DFT results

I₂SSc₂ (R3̄m) by r²SCAN+rVV10 -> nearest neighbours (Sc–S) 2.58 Å, nearest neighbours (Sc–I) 2.96 Å
Au₃F₁₂Li₄ (Im3̄) by r²SCAN -> nearest neighbours (Au–F) 2.00 Å, nearest neighbours (Li–F) 2.05 Å
CoIn₂Se₄ (I4̄) by r²SCAN+rVV10 -> nearest neighbours (Co–Se) 2.41 Å, nearest neighbours (In–Se) 2.60 Å
Ag₃BaPd₂ (P6/mmm) by r²SCAN -> nearest neighbours (Pd–Ag) 2.79 Å, nearest neighbours (Ba–Pd) 3.27 Å
Ag₃Ga₆Zn₂ (R3̄m) by r²SCAN -> nearest neighbours (Zn–Ga) 2.66 Å, nearest neighbours (Ag–Ga) 2.78 Å
FeLi₂O₄Ti (Cc) by r²SCAN+U -> nearest neighbours (Ti–O) 1.84 Å, nearest neighbours (Li–O) 2.01 Å, nearest neighbours (Fe–O) 2.04 Å
ZrNbMo (Imma) by r²SCAN -> nearest neighbours (Mo–Mo) 2.68 Å, nearest neighbours (Nb–Mo) 2.73 Å, nearest neighbours (Zr–Nb) 3.17 Å
AlIr₄Si₃Sr₂ (P4̄m2) by r²SCAN -> nearest neighbours (Ir–Si) 2.42 Å, nearest neighbours (Ir–Al) 2.48 Å, nearest neighbours (Sr–Ir) 3.19 Å
InAlSe2 (Cm) by r²SCAN+rVV10 -> nearest neighbours (Al–Se) 2.38 Å, nearest neighbours (In–Se) 2.93 Å
SrHfS3 (P21/m) by r²SCAN -> nearest neighbours (Hf–S) 2.35 Å, nearest neighbours (Sr–S) 2.91 Å
AsBiSr₃ (P2₁/c) by r²SCAN+rVV10 -> nearest neighbours (Sr–As) 3.04 Å, nearest neighbours (Sr–Bi) 3.38 Å
BiGa₃ (P6₃/mmc) by r²SCAN -> nearest neighbours (Ga–Ga) 2.75 Å, nearest neighbours (Ga–Bi) 3.05 Å
BiLaRh₄ (F4̄3m) by r²SCAN -> nearest neighbours (Rh–Rh) 2.66 Å, nearest neighbours (Rh–Bi) 3.15 Å, nearest neighbours (La–Rh) 3.16 Å
In₂Pa₂S₅ (Cmce) by r²SCAN+rVV10 -> nearest neighbours (Pa–S) 2.70 Å, nearest neighbours (In–S) 3.13 Å
Br₄I₂OsTl₂ (C2/m) by r²SCAN+rVV10 -> nearest neighbours (Os–Br) 2.48 Å, nearest neighbours (Os–I) 2.69 Å, nearest neighbours (Tl–Br) 3.41 Å
AlIrSc₄ (F4̄3m) by r²SCAN -> nearest neighbours (Sc–Ir) 2.61 Å, nearest neighbours (Al–Al) 2.86 Å, nearest neighbours (Sc–Al) 3.04 Å
Ge₁₃Pt₄Y₃ (R3c) by r²SCAN -> nearest neighbours (Ge–Ge) 2.51 Å, nearest neighbours (Pt–Ge) 2.53 Å, nearest neighbours (Y–Ge) 3.02 Å
PbIr2O6 (P-31m) by r²SCAN -> nearest neighbours (Ir–O) 1.96 Å, nearest neighbours (Pb–O) 2.48 Å
Ca2CuAu3Ge4 (P-4m2) by r²SCAN -> nearest neighbours (Au–Ge) 2.49 Å, nearest neighbours (Cu–Ge) 2.54 Å, nearest neighbours (Ca–Ge) 3.23 Å
Rh₂SnSr (P6₃/mmc) by r²SCAN -> nearest neighbours (Rh–Sn) 2.65 Å, nearest neighbours (Sr–Rh) 3.12 Å
BrO₂STl (Pmmn) by r²SCAN+rVV10 -> nearest neighbours (S–O) 1.46 Å, nearest neighbours (S–Br) 2.93 Å, nearest neighbours (Tl–O) 3.05 Å
At₂Te₂Th (C2/m) by r²SCAN+rVV10 -> nearest neighbours (Te–Te) 2.74 Å, nearest neighbours (Th–Te) 3.20 Å, nearest neighbours (Th–At) 3.25 Å
CoGeMgRh (F4̄3m) by r²SCAN -> nearest neighbours (Co–Ge) 2.58 Å, nearest neighbours (Mg–Co) 2.58 Å, nearest neighbours (Mg–Rh) 2.58 Å
NiMo3S4 (P-1) by r²SCAN -> nearest neighbours (Ni–S) 2.24 Å, nearest neighbours (Mo–S) 2.39 Å
Au₂Mg₃Pd₃ (Pmmm) by r²SCAN -> nearest neighbours (Mg–Pd) 2.67 Å, nearest neighbours (Mg–Au) 2.80 Å
Ir₅TaZr₆ (Cmmm) by r²SCAN -> nearest neighbours (Zr–Ir) 2.84 Å, nearest neighbours (Zr–Ta) 2.87 Å
C₂NZr₆ (P4₂/mnm) by r²SCAN -> nearest neighbours (Zr–N) 2.28 Å, nearest neighbours (Zr–C) 2.31 Å
Cu₁₄PdZn (Amm2) by r²SCAN -> nearest neighbours (Cu–Cu) 2.51 Å, nearest neighbours (Pd–Zn) 2.54 Å
CuFrPaSe₃ (Cmcm) by r²SCAN+rVV10 -> nearest neighbours (Cu–Se) 2.44 Å, nearest neighbours (Pa–Se) 2.84 Å, nearest neighbours (Fr–Se) 3.65 Å
Cr₃O₅ (C2/c) by r²SCAN+U -> nearest neighbours (Cr–O) 1.87 Å
CaRhAl11 (C2/m) by r²SCAN -> nearest neighbours (Al–Al) 2.59 Å, nearest neighbours (Rh–Al) 2.59 Å, nearest neighbours (Ca–Al) 3.26 Å
Ag₂Br₈CaCe (P2/m) by r²SCAN+rVV10 -> nearest neighbours (Ag–Br) 2.74 Å, nearest neighbours (Ce–Br) 2.79 Å, nearest neighbours (Ca–Br) 2.81 Å